Rb<sub>2</sub>TeO<sub>2</sub>F<sub>4</sub> (I4/m, tetragonal) (-0.8% [001] uniaxial strain) was studied in PBEsol, where its lowest optical-branch frequency at the BZ center (negative for an imaginary mode) equals 66.38 cm-1, its mean electronic dielectric constant ε<sub>∞</sub> equals 2.201, its long-wavelength index of refraction (isotropic average) equals 1.484 and its optical birefringence (extraordinary minus ordinary) equals 0.046.
Zr<sub>2</sub>Ni<sub>2</sub>Sn (Cmmm, orthorhombic) (under biaxial strain of -0.75% in the (010) plane) was studied in PBEsol, where its lowest optical-branch frequency at the BZ center (negative for an imaginary mode) equals 94.71 cm-1.
Within PBEsol, ferroelectric LiNbO3 (R3c) (-2% biaxial strain in the (0001) plane) is found to have a lowest optical-branch frequency at the BZ center (negative for an imaginary mode) of 156.9 cm-1, a mean electronic dielectric constant ε<sub>∞</sub> of 5.475, a long-wavelength index of refraction (isotropic average) of 2.340 and an optical birefringence (extraordinary minus ordinary) of -0.012. Experiment gives unstrained LiNbO3 (R3c) an electronic permittivity of 4.5 (single crystal, at 1060 nm, square of refractive index at 1.06 um), a refractive index of 2.21 (at 1550 nm) and a size of the birefringence of 0.0919 (single crystal, at 600 nm).
Within Stillinger-Weber (force field), Cd5S2Se3 (R3m) (-0.5% biaxial strain in the (0001) plane) is found to have a lowest optical-branch frequency at the BZ center (negative for an imaginary mode) of 44.45 cm-1.